DFT results

With r²SCAN, we obtain for Mg2 Pt1 Si1 (P6_3/mmc, hexagonal) a density of 6.69 g/cm³, a cohesive energy of 4.11 eV/atom and a states at Fermi level of 0.203 per eV per atom.
With r²SCAN+rVV10, we obtain for F14 Pd1 Sb2 (P-1, triclinic) a volume of 15 Å³ per atom.
With r²SCAN, we obtain for Pd1 Pt1 Rh2 (R3m, rhombohedral) a volume of 14 Å³ per atom.
With r²SCAN, we obtain for beta-HfB2O5 an energy of formation of -3.0 eV per atom.